Calculated properties

DFT-PBE predicts that trigonal CuZnO2 (copper zinc oxide) [P3m1] has a volume per atom of 12.1 Å³/atom.